Relaxed structures from a DFT study of P at the Σ19 (331)[1-10] symmetric tilt grain boundary in fcc Cu

They can include metastable forms and reference structures, such as a clean host or a free molecule. Learned potentials proposed many of the starting structures, and made any amorphous part.

A periodic cell (Cu224P), relaxed in r2SCAN with the first 40 atoms held:
225
Lattice="10.1135 0 0 5.0567 11.0209 0 0 0 23.4153" pbc="T T T"
Cu 6.321 10.588 0.041
Cu 8.849 10.588 0.041
Cu 11.377 10.588 0.041
Cu 13.906 10.588 0.041
Cu 3.793 7.366 0.924
Cu 6.321 7.366 0.924
Cu 8.849 7.366 0.924
Cu 11.377 7.366 0.924
Cu 2.528 1.456 1.102
Cu 5.057 1.456 1.102
Cu 7.585 1.456 1.102
Cu 10.113 1.456 1.102
Cu 3.793 3.481 1.735
Cu 6.321 3.481 1.735
Cu 8.849 3.481 1.735
Cu 11.377 3.481 1.735
Cu 5.057 9.271 1.764
Cu 7.585 9.271 1.764
Cu 10.113 9.271 1.764
Cu 12.641 9.271 1.764
Cu 2.528 3.761 21.651
Cu 5.057 3.761 21.651
Cu 7.585 3.761 21.651
Cu 10.113 3.761 21.651
Cu 6.321 8.992 21.681
Cu 8.849 8.992 21.681
Cu 11.377 8.992 21.681
Cu 13.906 8.992 21.681
Cu 5.057 6.966 22.313
Cu 7.585 6.966 22.313
Cu 10.113 6.966 22.313
Cu 12.641 6.966 22.313
Cu 1.264 1.856 22.492
Cu 3.793 1.856 22.492
Cu 6.321 1.856 22.492
Cu 8.849 1.856 22.492
Cu 3.793 5.078 23.374
Cu 6.321 5.078 23.374
Cu 8.849 5.078 23.374
Cu 11.377 5.078 23.374
Cu 5.056 5.626 2.302
Cu 7.583 5.628 2.305
Cu 10.112 5.628 2.3
Cu 12.641 5.627 2.302
Cu 1.264 0.123 2.701
Cu 3.792 0.128 2.713
Cu 6.319 0.128 2.714
Cu 8.847 0.123 2.701
Cu 3.79 7.694 3.329
Cu 6.319 7.693 3.329
Cu 8.848 7.697 3.331
Cu 11.375 7.697 3.33
Cu 2.528 2.149 3.471
Cu 5.056 2.149 3.485
Cu 7.583 2.149 3.471
Cu 10.112 2.146 3.466
Cu 3.793 4.237 4.106
Cu 6.318 4.237 4.107
Cu 8.847 4.239 4.096
Cu 11.377 4.238 4.096
Cu 5.055 9.682 4.266
Cu 7.584 9.684 4.271
Cu 10.112 9.691 4.279
Cu 12.639 9.684 4.272
Cu 5.055 6.249 4.901
Cu 10.112 6.248 4.894
Cu 7.583 6.25 4.897
Cu 12.641 6.25 4.897
Cu 1.263 0.673 5.112
Cu 3.789 0.681 5.143
Cu 6.322 0.681 5.144
Cu 8.847 0.673 5.111
Cu 2.528 2.743 5.827
Cu 7.581 2.744 5.827
Cu 10.111 2.745 5.813
Cu 3.792 8.249 5.832
Cu 6.318 8.249 5.832
Cu 8.849 8.251 5.836
Cu 11.374 8.251 5.835
Cu 5.055 2.736 5.857
Cu 3.794 4.804 6.54
Cu 6.315 4.804 6.54
Cu 8.843 4.804 6.525
Cu 11.379 4.804 6.525
Cu 5.054 10.242 6.757
Cu 7.586 10.243 6.772
Cu 12.635 10.242 6.77
Cu 10.111 10.255 6.786
Cu 5.055 6.816 7.4
Cu 7.577 6.819 7.392
Cu 10.112 6.814 7.388
Cu 12.646 6.819 7.392
Cu 1.263 1.24 7.512
Cu 8.844 1.241 7.51
Cu 3.787 1.242 7.591
Cu 6.321 1.242 7.59
Cu 2.544 3.348 8.188
Cu 5.055 3.336 8.218
Cu 7.566 3.347 8.187
Cu 10.111 3.345 8.169
Cu 6.32 8.8 8.349
Cu 13.903 8.8 8.348
Cu 8.852 8.794 8.354
Cu 11.372 8.794 8.353
Cu 8.832 5.365 8.938
Cu 11.391 5.366 8.939
Cu 3.796 5.357 8.97
Cu 6.314 5.356 8.969
Cu 5.054 10.826 9.311
Cu 7.598 10.836 9.364
Cu 12.622 10.836 9.363
Cu 10.11 10.857 9.391
Cu 1.346 1.974 9.815
Cu 8.761 1.97 9.814
Cu 5.054 7.229 9.914
Cu 7.578 7.231 9.907
Cu 10.11 7.212 9.914
Cu 12.642 7.23 9.907
Cu 3.81 1.998 9.969
Cu 6.295 1.997 9.969
Cu 5.053 4.039 10.61
Cu 2.534 4.055 10.603
Cu 7.573 4.054 10.601
Cu 10.111 4.153 10.561
Cu 6.313 9.11 10.784
Cu 8.845 9.113 10.784
Cu 11.369 9.113 10.783
Cu 13.902 9.11 10.783
P 10.109 2.169 11.582
Cu 1.337 0.349 11.74
Cu 8.776 0.347 11.743
Cu 3.792 5.953 11.663
Cu 6.313 5.952 11.662
Cu 8.829 5.996 11.673
Cu 11.389 5.996 11.674
Cu 3.816 0.389 11.751
Cu 6.299 0.39 11.752
Cu 3.8 3.693 12.656
Cu 6.315 3.694 12.655
Cu 8.829 3.76 12.718
Cu 11.399 3.757 12.72
Cu 5.055 9.531 12.819
Cu 7.589 9.521 12.815
Cu 10.111 9.515 12.815
Cu 12.632 9.518 12.816
Cu 2.546 1.76 13.499
Cu 5.058 1.76 13.456
Cu 7.57 1.762 13.495
Cu 3.792 7.522 13.471
Cu 6.319 7.522 13.468
Cu 8.846 7.523 13.494
Cu 11.375 7.522 13.497
Cu 10.114 1.756 13.724
Cu 2.536 5.402 14.075
Cu 5.056 5.403 14.062
Cu 7.576 5.401 14.075
Cu 10.113 5.424 14.118
Cu 6.334 10.853 14.448
Cu 8.852 10.884 14.412
Cu 11.376 10.884 14.409
Cu 13.893 10.853 14.447
Cu 3.794 3.323 15.063
Cu 6.319 3.323 15.061
Cu 8.836 3.346 15.128
Cu 11.392 3.345 15.13
Cu 5.057 8.853 15.212
Cu 7.59 8.856 15.213
Cu 10.114 8.87 15.21
Cu 12.637 8.855 15.214
Cu 3.792 6.779 15.858
Cu 6.321 6.779 15.856
Cu 8.847 6.784 15.876
Cu 11.379 6.784 15.878
Cu 2.522 1.317 15.998
Cu 5.056 1.321 15.983
Cu 7.59 1.318 15.996
Cu 10.113 1.291 16.075
Cu 5.056 4.759 16.642
Cu 2.538 4.77 16.672
Cu 7.575 4.77 16.669
Cu 10.114 4.773 16.687
Cu 6.325 10.312 16.878
Cu 8.848 10.333 16.856
Cu 11.377 10.333 16.855
Cu 13.901 10.311 16.878
Cu 3.79 2.747 17.566
Cu 6.322 2.748 17.564
Cu 1.267 2.75 17.597
Cu 8.845 2.751 17.595
Cu 5.056 8.263 17.581
Cu 7.586 8.27 17.585
Cu 10.112 8.275 17.581
Cu 12.639 8.27 17.587
Cu 3.797 6.207 18.292
Cu 6.315 6.206 18.291
Cu 8.846 6.21 18.301
Cu 11.379 6.211 18.302
Cu 2.526 0.745 18.504
Cu 5.057 0.749 18.498
Cu 7.586 0.746 18.502
Cu 10.112 0.737 18.53
Cu 2.532 4.183 19.148
Cu 5.056 4.18 19.136
Cu 7.581 4.184 19.147
Cu 10.114 4.186 19.155
Cu 6.32 9.753 19.314
Cu 8.849 9.76 19.306
Cu 11.376 9.761 19.306
Cu 13.904 9.753 19.315
Cu 5.056 7.667 19.946
Cu 7.583 7.669 19.944
Cu 10.112 7.671 19.944
Cu 12.642 7.668 19.945
Cu 1.266 2.188 20.087
Cu 3.794 2.186 20.078
Cu 6.32 2.186 20.079
Cu 8.847 2.188 20.087
Cu 3.793 5.639 20.707
Cu 6.32 5.639 20.707
Cu 8.848 5.641 20.711
Cu 11.379 5.641 20.712
Cu 2.527 0.119 21.104
Cu 5.056 0.119 21.111
Cu 7.586 0.119 21.106
Cu 10.113 0.119 21.114

A periodic cell (Cu223P), relaxed in r2SCAN with the first 40 atoms held:
224
Lattice="10.1135 0 0 5.0567 11.0209 0 0 0 23.4153" pbc="T T T"
Cu 6.321 10.588 0.041
Cu 8.849 10.588 0.041
Cu 11.377 10.588 0.041
Cu 13.906 10.588 0.041
Cu 3.793 7.366 0.924
Cu 6.321 7.366 0.924
Cu 8.849 7.366 0.924
Cu 11.377 7.366 0.924
Cu 2.528 1.456 1.102
Cu 5.057 1.456 1.102
Cu 7.585 1.456 1.102
Cu 10.113 1.456 1.102
Cu 3.793 3.481 1.735
Cu 6.321 3.481 1.735
Cu 8.849 3.481 1.735
Cu 11.377 3.481 1.735
Cu 5.057 9.271 1.764
Cu 7.585 9.271 1.764
Cu 10.113 9.271 1.764
Cu 12.641 9.271 1.764
Cu 2.528 3.761 21.651
Cu 5.057 3.761 21.651
Cu 7.585 3.761 21.651
Cu 10.113 3.761 21.651
Cu 6.321 8.992 21.681
Cu 8.849 8.992 21.681
Cu 11.377 8.992 21.681
Cu 13.906 8.992 21.681
Cu 5.057 6.966 22.313
Cu 7.585 6.966 22.313
Cu 10.113 6.966 22.313
Cu 12.641 6.966 22.313
Cu 1.264 1.856 22.492
Cu 3.793 1.856 22.492
Cu 6.321 1.856 22.492
Cu 8.849 1.856 22.492
Cu 3.793 5.078 23.374
Cu 6.321 5.078 23.374
Cu 8.849 5.078 23.374
Cu 11.377 5.078 23.374
Cu 5.056 5.632 2.313
Cu 7.585 5.633 2.312
Cu 10.114 5.632 2.314
Cu 12.641 5.632 2.313
Cu 1.262 0.133 2.716
Cu 3.791 0.134 2.716
Cu 6.319 0.133 2.716
Cu 8.848 0.133 2.717
Cu 3.789 7.703 3.34
Cu 6.318 7.705 3.342
Cu 8.847 7.704 3.34
Cu 11.375 7.704 3.346
Cu 2.527 2.165 3.483
Cu 5.054 2.164 3.483
Cu 7.584 2.163 3.484
Cu 10.111 2.165 3.484
Cu 3.789 4.257 4.118
Cu 6.319 4.255 4.116
Cu 8.847 4.257 4.118
Cu 11.375 4.255 4.124
Cu 5.054 9.702 4.285
Cu 7.582 9.702 4.285
Cu 10.111 9.7 4.284
Cu 12.638 9.7 4.285
Cu 5.054 6.267 4.923
Cu 7.583 6.267 4.922
Cu 10.112 6.268 4.928
Cu 12.639 6.269 4.929
Cu 1.261 0.711 5.139
Cu 3.79 0.707 5.142
Cu 6.318 0.707 5.14
Cu 8.846 0.708 5.143
Cu 2.528 2.774 5.857
Cu 5.053 2.773 5.851
Cu 7.583 2.774 5.852
Cu 10.108 2.775 5.857
Cu 6.318 8.271 5.857
Cu 8.845 8.27 5.852
Cu 11.374 8.277 5.872
Cu 13.905 8.27 5.854
Cu 3.787 4.836 6.574
Cu 6.318 4.827 6.565
Cu 8.848 4.836 6.574
Cu 11.375 4.837 6.581
Cu 5.058 10.292 6.777
Cu 7.577 10.292 6.776
Cu 10.109 10.288 6.782
Cu 12.64 10.289 6.783
Cu 5.056 6.838 7.432
Cu 7.579 6.837 7.431
Cu 10.112 6.855 7.447
Cu 12.637 6.855 7.447
Cu 1.261 1.296 7.577
Cu 3.793 1.285 7.587
Cu 6.317 1.297 7.579
Cu 8.842 1.286 7.587
Cu 2.522 3.378 8.233
Cu 5.045 3.38 8.227
Cu 7.59 3.38 8.228
Cu 10.113 3.379 8.233
Cu 8.822 8.834 8.335
Cu 13.927 8.836 8.338
Cu 6.318 8.837 8.356
Cu 11.376 8.856 8.376
Cu 3.772 5.42 9.022
Cu 6.318 5.394 9.004
Cu 8.864 5.421 9.022
Cu 11.374 5.423 9.033
Cu 5.058 10.934 9.358
Cu 7.576 10.935 9.358
Cu 10.111 10.93 9.379
Cu 12.638 10.932 9.376
Cu 1.258 2.03 9.979
Cu 3.792 2.031 9.975
Cu 8.839 2.03 9.975
Cu 6.315 2.054 9.972
Cu 5.053 7.276 9.964
Cu 7.579 7.277 9.965
Cu 10.123 7.325 10.025
Cu 12.623 7.322 10.023
Cu 2.525 4.043 10.609
Cu 10.108 4.043 10.61
Cu 5.049 4.061 10.606
Cu 7.584 4.061 10.607
Cu 8.806 9.233 10.731
Cu 13.934 9.232 10.732
P 11.377 9.263 10.703
Cu 6.313 9.21 10.75
Cu 6.323 0.422 11.738
Cu 3.784 5.923 11.675
Cu 6.314 5.929 11.673
Cu 8.844 5.922 11.675
Cu 11.371 5.877 11.706
Cu 1.268 0.429 11.77
Cu 3.774 0.448 11.771
Cu 8.874 0.447 11.773
Cu 3.794 3.619 12.628
Cu 6.321 3.631 12.624
Cu 8.85 3.618 12.629
Cu 11.379 3.592 12.629
Cu 10.13 9.473 12.731
Cu 12.623 9.474 12.737
Cu 5.056 9.511 12.797
Cu 7.584 9.511 12.795
Cu 2.533 1.725 13.505
Cu 5.066 1.726 13.473
Cu 7.577 1.726 13.474
Cu 10.112 1.725 13.505
Cu 3.797 7.492 13.467
Cu 6.32 7.499 13.465
Cu 8.844 7.493 13.464
Cu 11.377 7.456 13.508
Cu 2.531 5.34 14.035
Cu 10.111 5.34 14.034
Cu 5.057 5.352 14.028
Cu 7.585 5.352 14.027
Cu 8.867 10.84 14.384
Cu 11.377 10.839 14.382
Cu 13.89 10.841 14.387
Cu 6.322 10.851 14.415
Cu 6.321 3.298 15.05
Cu 3.798 3.292 15.053
Cu 8.846 3.291 15.054
Cu 11.379 3.292 15.06
Cu 5.058 8.84 15.193
Cu 7.586 8.84 15.191
Cu 10.115 8.838 15.171
Cu 12.642 8.838 15.173
Cu 3.794 6.748 15.837
Cu 6.321 6.749 15.832
Cu 8.849 6.747 15.835
Cu 11.378 6.746 15.858
Cu 2.534 1.286 15.988
Cu 5.06 1.29 15.976
Cu 7.582 1.29 15.977
Cu 10.108 1.286 15.989
Cu 2.531 4.733 16.635
Cu 5.058 4.738 16.634
Cu 7.584 4.737 16.634
Cu 10.111 4.733 16.635
Cu 8.851 10.304 16.842
Cu 11.378 10.306 16.838
Cu 13.904 10.305 16.844
Cu 6.321 10.304 16.854
Cu 1.264 2.726 17.559
Cu 3.795 2.729 17.559
Cu 6.32 2.729 17.556
Cu 8.846 2.729 17.559
Cu 5.056 8.247 17.564
Cu 7.586 8.247 17.563
Cu 10.113 8.25 17.555
Cu 12.642 8.25 17.556
Cu 3.792 6.187 18.275
Cu 6.32 6.188 18.273
Cu 8.85 6.187 18.275
Cu 11.378 6.185 18.28
Cu 2.529 0.732 18.495
Cu 5.057 0.732 18.489
Cu 7.584 0.732 18.49
Cu 10.113 0.732 18.495
Cu 2.528 4.167 19.131
Cu 5.057 4.17 19.131
Cu 7.584 4.169 19.131
Cu 10.113 4.167 19.131
Cu 6.321 9.745 19.3
Cu 8.85 9.745 19.297
Cu 11.377 9.746 19.293
Cu 13.905 9.745 19.296
Cu 5.056 7.659 19.933
Cu 7.585 7.659 19.933
Cu 10.113 7.66 19.93
Cu 12.64 7.661 19.93
Cu 1.264 2.179 20.076
Cu 3.793 2.178 20.075
Cu 6.321 2.179 20.073
Cu 8.848 2.178 20.075
Cu 3.791 5.635 20.699
Cu 6.32 5.635 20.698
Cu 8.849 5.635 20.699
Cu 11.376 5.635 20.701
Cu 2.528 0.116 21.103
Cu 5.056 0.116 21.101
Cu 7.585 0.116 21.1
Cu 10.113 0.117 21.101

A periodic cell (Cu223P), relaxed in r2SCAN with the first 40 atoms held:
224
Lattice="10.1135 0 0 5.0567 11.0209 0 0 0 23.4153" pbc="T T T"
Cu 6.321 10.588 0.041
Cu 8.849 10.588 0.041
Cu 11.377 10.588 0.041
Cu 13.906 10.588 0.041
Cu 3.793 7.366 0.924
Cu 6.321 7.366 0.924
Cu 8.849 7.366 0.924
Cu 11.377 7.366 0.924
Cu 2.528 1.456 1.102
Cu 5.057 1.456 1.102
Cu 7.585 1.456 1.102
Cu 10.113 1.456 1.102
Cu 3.793 3.481 1.735
Cu 6.321 3.481 1.735
Cu 8.849 3.481 1.735
Cu 11.377 3.481 1.735
Cu 5.057 9.271 1.764
Cu 7.585 9.271 1.764
Cu 10.113 9.271 1.764
Cu 12.641 9.271 1.764
Cu 2.528 3.761 21.651
Cu 5.057 3.761 21.651
Cu 7.585 3.761 21.651
Cu 10.113 3.761 21.651
Cu 6.321 8.992 21.681
Cu 8.849 8.992 21.681
Cu 11.377 8.992 21.681
Cu 13.906 8.992 21.681
Cu 5.057 6.966 22.313
Cu 7.585 6.966 22.313
Cu 10.113 6.966 22.313
Cu 12.641 6.966 22.313
Cu 1.264 1.856 22.492
Cu 3.793 1.856 22.492
Cu 6.321 1.856 22.492
Cu 8.849 1.856 22.492
Cu 3.793 5.078 23.374
Cu 6.321 5.078 23.374
Cu 8.849 5.078 23.374
Cu 11.377 5.078 23.374
Cu 5.056 5.626 2.311
Cu 7.583 5.627 2.311
Cu 10.111 5.628 2.311
Cu 12.641 5.627 2.311
Cu 1.262 0.124 2.717
Cu 3.791 0.125 2.714
Cu 6.319 0.127 2.718
Cu 8.848 0.126 2.716
Cu 3.79 7.691 3.339
Cu 6.318 7.686 3.341
Cu 8.846 7.69 3.339
Cu 11.375 7.692 3.34
Cu 2.525 2.153 3.478
Cu 5.054 2.153 3.483
Cu 7.583 2.154 3.483
Cu 10.112 2.153 3.479
Cu 3.79 4.242 4.116
Cu 6.319 4.242 4.119
Cu 8.846 4.242 4.116
Cu 11.375 4.244 4.113
Cu 5.054 9.679 4.282
Cu 7.581 9.68 4.281
Cu 10.11 9.682 4.284
Cu 12.638 9.682 4.284
Cu 5.051 6.247 4.927
Cu 7.585 6.246 4.926
Cu 10.111 6.249 4.922
Cu 12.64 6.249 4.922
Cu 1.261 0.682 5.142
Cu 3.789 0.681 5.134
Cu 6.317 0.684 5.144
Cu 8.847 0.682 5.134
Cu 2.526 2.75 5.842
Cu 10.11 2.75 5.842
Cu 5.055 2.75 5.852
Cu 7.582 2.749 5.852
Cu 3.789 8.246 5.856
Cu 6.318 8.243 5.856
Cu 8.845 8.246 5.856
Cu 11.374 8.241 5.856
Cu 3.787 4.803 6.574
Cu 6.318 4.806 6.57
Cu 8.848 4.802 6.575
Cu 11.374 4.81 6.569
Cu 10.113 10.247 6.78
Cu 12.632 10.247 6.78
Cu 5.051 10.25 6.779
Cu 7.582 10.251 6.778
Cu 5.053 6.815 7.436
Cu 7.582 6.814 7.437
Cu 10.106 6.819 7.435
Cu 12.642 6.819 7.435
Cu 1.26 1.242 7.569
Cu 3.813 1.242 7.555
Cu 6.316 1.247 7.583
Cu 8.819 1.241 7.555
Cu 2.532 3.335 8.212
Cu 5.056 3.339 8.227
Cu 7.577 3.338 8.228
Cu 10.101 3.333 8.213
Cu 6.318 8.813 8.368
Cu 8.843 8.814 8.368
Cu 11.374 8.81 8.37
Cu 13.904 8.815 8.368
Cu 8.855 5.35 9.02
Cu 3.779 5.351 9.019
Cu 6.317 5.36 9.013
Cu 11.374 5.38 9.013
Cu 5.04 10.861 9.369
Cu 7.592 10.86 9.367
Cu 10.112 10.871 9.384
Cu 12.633 10.872 9.384
P 1.26 1.995 9.819
Cu 3.788 1.978 9.949
Cu 5.047 7.247 9.949
Cu 7.583 7.247 9.948
Cu 10.105 7.257 9.949
Cu 12.638 7.256 9.95
Cu 6.314 1.993 9.965
Cu 8.84 1.978 9.953
Cu 2.504 3.956 10.624
Cu 5.046 4.005 10.619
Cu 7.585 4.005 10.618
Cu 10.129 3.955 10.623
Cu 6.314 9.149 10.791
Cu 8.838 9.161 10.789
Cu 11.37 9.152 10.791
Cu 13.902 9.161 10.789
Cu 1.263 0.531 11.636
Cu 8.857 5.907 11.649
Cu 11.368 5.911 11.648
Cu 3.767 5.907 11.651
Cu 6.313 5.925 11.659
Cu 3.826 0.427 11.769
Cu 6.322 0.423 11.761
Cu 8.817 0.425 11.77
Cu 3.797 3.676 12.668
Cu 6.322 3.672 12.654
Cu 8.845 3.676 12.666
Cu 11.378 3.705 12.714
Cu 5.067 9.614 12.796
Cu 7.567 9.617 12.795
Cu 10.112 9.553 12.815
Cu 12.637 9.551 12.816
Cu 3.806 7.545 13.412
Cu 8.832 7.547 13.409
Cu 11.375 7.525 13.43
Cu 6.32 7.561 13.413
Cu 2.529 1.757 13.481
Cu 5.059 1.762 13.481
Cu 7.583 1.762 13.48
Cu 10.112 1.757 13.48
Cu 2.537 5.411 14.047
Cu 5.061 5.41 14.031
Cu 7.578 5.41 14.03
Cu 10.102 5.412 14.046
Cu 6.32 10.911 14.424
Cu 8.854 10.896 14.426
Cu 11.377 10.892 14.424
Cu 13.9 10.895 14.426
Cu 3.792 3.323 15.068
Cu 6.321 3.328 15.059
Cu 8.849 3.324 15.066
Cu 11.377 3.315 15.083
Cu 5.058 8.872 15.176
Cu 7.585 8.873 15.175
Cu 10.113 8.862 15.186
Cu 12.643 8.861 15.187
Cu 3.796 6.786 15.822
Cu 6.32 6.79 15.818
Cu 8.845 6.787 15.821
Cu 11.377 6.782 15.828
Cu 2.531 1.323 16.004
Cu 5.058 1.326 15.996
Cu 7.582 1.327 15.996
Cu 10.109 1.323 16.004
Cu 2.529 4.771 16.638
Cu 5.058 4.772 16.631
Cu 7.584 4.772 16.631
Cu 10.112 4.771 16.637
Cu 6.32 10.329 16.847
Cu 8.849 10.328 16.853
Cu 11.377 10.328 16.854
Cu 13.904 10.328 16.853
Cu 3.793 2.758 17.568
Cu 6.321 2.76 17.565
Cu 8.848 2.759 17.567
Cu 11.377 2.756 17.572
Cu 5.055 8.27 17.556
Cu 7.584 8.271 17.556
Cu 10.112 8.269 17.561
Cu 12.641 8.268 17.561
Cu 3.793 6.21 18.271
Cu 6.32 6.212 18.268
Cu 8.847 6.21 18.271
Cu 11.377 6.211 18.274
Cu 2.527 0.749 18.502
Cu 10.112 0.749 18.501
Cu 5.056 0.751 18.497
Cu 7.584 0.751 18.497
Cu 2.528 4.19 19.134
Cu 5.057 4.19 19.133
Cu 7.584 4.191 19.133
Cu 10.112 4.19 19.134
Cu 6.319 9.758 19.295
Cu 8.847 9.757 19.298
Cu 11.376 9.758 19.3
Cu 13.904 9.757 19.299
Cu 5.055 7.67 19.931
Cu 7.583 7.67 19.931
Cu 10.111 7.67 19.932
Cu 12.641 7.669 19.932
Cu 1.263 2.193 20.078
Cu 3.792 2.193 20.077
Cu 6.32 2.193 20.076
Cu 8.848 2.192 20.077
Cu 3.792 5.643 20.699
Cu 6.32 5.643 20.699
Cu 8.848 5.643 20.7
Cu 11.377 5.643 20.699
Cu 2.528 0.12 21.104
Cu 5.055 0.121 21.102
Cu 7.585 0.121 21.101
Cu 10.113 0.12 21.104

A periodic cell (Cu223P), relaxed in r2SCAN with the first 40 atoms held:
224
Lattice="10.1135 0 0 5.0567 11.0209 0 0 0 23.4153" pbc="T T T"
Cu 6.321 10.588 0.041
Cu 8.849 10.588 0.041
Cu 11.377 10.588 0.041
Cu 13.906 10.588 0.041
Cu 3.793 7.366 0.924
Cu 6.321 7.366 0.924
Cu 8.849 7.366 0.924
Cu 11.377 7.366 0.924
Cu 2.528 1.456 1.102
Cu 5.057 1.456 1.102
Cu 7.585 1.456 1.102
Cu 10.113 1.456 1.102
Cu 3.793 3.481 1.735
Cu 6.321 3.481 1.735
Cu 8.849 3.481 1.735
Cu 11.377 3.481 1.735
Cu 5.057 9.271 1.764
Cu 7.585 9.271 1.764
Cu 10.113 9.271 1.764
Cu 12.641 9.271 1.764
Cu 2.528 3.761 21.651
Cu 5.057 3.761 21.651
Cu 7.585 3.761 21.651
Cu 10.113 3.761 21.651
Cu 6.321 8.992 21.681
Cu 8.849 8.992 21.681
Cu 11.377 8.992 21.681
Cu 13.906 8.992 21.681
Cu 5.057 6.966 22.313
Cu 7.585 6.966 22.313
Cu 10.113 6.966 22.313
Cu 12.641 6.966 22.313
Cu 1.264 1.856 22.492
Cu 3.793 1.856 22.492
Cu 6.321 1.856 22.492
Cu 8.849 1.856 22.492
Cu 3.793 5.078 23.374
Cu 6.321 5.078 23.374
Cu 8.849 5.078 23.374
Cu 11.377 5.078 23.374
Cu 5.056 5.63 2.311
Cu 7.584 5.63 2.313
Cu 10.112 5.629 2.311
Cu 12.64 5.628 2.313
Cu 1.262 0.129 2.718
Cu 3.791 0.13 2.716
Cu 6.321 0.13 2.716
Cu 8.849 0.129 2.719
Cu 3.788 7.697 3.341
Cu 6.32 7.697 3.34
Cu 8.847 7.698 3.34
Cu 11.375 7.697 3.341
Cu 2.525 2.157 3.481
Cu 5.055 2.157 3.484
Cu 7.585 2.157 3.482
Cu 10.111 2.157 3.491
Cu 3.791 4.247 4.116
Cu 6.32 4.248 4.116
Cu 8.849 4.247 4.121
Cu 11.375 4.247 4.121
Cu 5.055 9.688 4.288
Cu 7.583 9.691 4.283
Cu 10.112 9.693 4.282
Cu 12.64 9.692 4.284
Cu 5.055 6.262 4.919
Cu 7.585 6.257 4.926
Cu 10.112 6.258 4.924
Cu 12.638 6.258 4.926
Cu 1.262 0.69 5.146
Cu 3.789 0.692 5.143
Cu 6.32 0.692 5.143
Cu 8.848 0.69 5.146
Cu 2.525 2.755 5.848
Cu 7.584 2.755 5.847
Cu 5.054 2.754 5.855
Cu 10.111 2.754 5.87
Cu 6.324 8.258 5.86
Cu 8.848 8.26 5.854
Cu 11.376 8.261 5.855
Cu 13.899 8.259 5.861
Cu 3.793 4.819 6.56
Cu 6.316 4.819 6.559
Cu 8.848 4.816 6.578
Cu 11.374 4.816 6.578
Cu 5.055 10.267 6.787
Cu 7.581 10.269 6.784
Cu 10.111 10.265 6.78
Cu 12.641 10.269 6.784
Cu 5.055 6.835 7.426
Cu 7.594 6.826 7.44
Cu 10.112 6.836 7.432
Cu 12.63 6.826 7.44
Cu 1.264 1.26 7.595
Cu 3.792 1.255 7.586
Cu 6.314 1.256 7.586
Cu 8.843 1.26 7.597
Cu 2.545 3.347 8.209
Cu 7.562 3.346 8.207
Cu 10.112 3.344 8.239
Cu 5.053 3.351 8.224
Cu 6.318 8.83 8.369
Cu 8.843 8.837 8.364
Cu 11.382 8.837 8.364
Cu 13.907 8.832 8.369
Cu 3.789 5.381 8.991
Cu 6.319 5.381 8.99
Cu 8.866 5.368 9.031
Cu 11.358 5.37 9.031
Cu 5.054 10.903 9.402
Cu 7.574 10.905 9.398
Cu 10.111 10.893 9.388
Cu 12.647 10.907 9.399
Cu 5.052 7.259 9.944
Cu 7.582 7.261 9.946
Cu 10.109 7.305 9.939
Cu 12.637 7.262 9.946
Cu 1.26 2.026 9.993
Cu 3.793 2.01 9.965
Cu 6.314 2.011 9.966
Cu 8.847 2.029 9.999
Cu 2.556 4.038 10.599
Cu 5.052 4.042 10.606
Cu 7.547 4.04 10.597
P 10.116 3.997 10.597
Cu 6.312 9.16 10.784
Cu 8.834 9.18 10.78
Cu 11.38 9.179 10.78
Cu 13.902 9.161 10.785
Cu 8.852 5.92 11.649
Cu 3.784 5.933 11.665
Cu 6.317 5.933 11.665
Cu 11.362 5.922 11.652
Cu 1.269 0.41 11.765
Cu 3.797 0.431 11.758
Cu 6.322 0.43 11.758
Cu 8.849 0.41 11.768
Cu 3.796 3.645 12.639
Cu 6.322 3.643 12.636
Cu 8.867 3.62 12.581
Cu 11.364 3.623 12.589
Cu 5.056 9.544 12.815
Cu 7.586 9.544 12.814
Cu 10.111 9.55 12.807
Cu 12.638 9.542 12.815
Cu 3.793 7.521 13.448
Cu 6.32 7.522 13.447
Cu 8.852 7.513 13.427
Cu 11.374 7.513 13.43
Cu 2.528 1.741 13.477
Cu 5.058 1.741 13.485
Cu 7.589 1.741 13.476
Cu 10.115 1.723 13.498
Cu 2.525 5.372 14.01
Cu 5.058 5.378 14.029
Cu 7.589 5.371 14.006
Cu 10.113 5.373 14.024
Cu 6.325 10.872 14.43
Cu 8.849 10.877 14.424
Cu 11.379 10.877 14.424
Cu 13.905 10.871 14.43
Cu 8.85 3.318 15.021
Cu 11.378 3.316 15.025
Cu 3.794 3.311 15.053
Cu 6.32 3.311 15.05
Cu 5.059 8.849 15.196
Cu 7.591 8.846 15.19
Cu 10.115 8.85 15.186
Cu 12.64 8.847 15.191
Cu 3.791 6.761 15.826
Cu 6.324 6.761 15.825
Cu 8.85 6.762 15.82
Cu 11.379 6.762 15.822
Cu 2.528 1.317 15.992
Cu 5.057 1.312 15.993
Cu 7.586 1.316 15.99
Cu 10.114 1.315 15.998
Cu 2.528 4.75 16.626
Cu 10.115 4.749 16.621
Cu 5.058 4.751 16.631
Cu 7.588 4.75 16.623
Cu 6.322 10.318 16.856
Cu 8.849 10.32 16.854
Cu 11.378 10.319 16.854
Cu 13.905 10.318 16.855
Cu 3.793 2.746 17.563
Cu 6.322 2.746 17.562
Cu 1.265 2.751 17.554
Cu 8.849 2.751 17.552
Cu 5.057 8.256 17.563
Cu 7.586 8.258 17.561
Cu 10.113 8.258 17.558
Cu 12.64 8.258 17.562
Cu 3.793 6.196 18.269
Cu 6.322 6.196 18.269
Cu 8.851 6.196 18.266
Cu 11.378 6.196 18.267
Cu 2.527 0.745 18.497
Cu 5.056 0.744 18.497
Cu 7.585 0.745 18.497
Cu 10.113 0.745 18.497
Cu 2.529 4.179 19.131
Cu 5.057 4.179 19.132
Cu 7.586 4.18 19.131
Cu 10.114 4.179 19.129
Cu 6.32 9.753 19.3
Cu 8.849 9.753 19.299
Cu 11.377 9.752 19.299
Cu 13.906 9.752 19.299
Cu 5.056 7.664 19.932
Cu 7.585 7.664 19.931
Cu 10.113 7.665 19.929
Cu 12.641 7.664 19.931
Cu 1.264 2.188 20.073
Cu 3.793 2.187 20.077
Cu 6.322 2.187 20.077
Cu 8.85 2.188 20.073
Cu 3.792 5.639 20.698
Cu 6.32 5.639 20.698
Cu 8.849 5.639 20.697
Cu 11.377 5.639 20.696
Cu 2.528 0.119 21.101
Cu 5.056 0.118 21.102
Cu 7.585 0.119 21.102
Cu 10.113 0.119 21.104
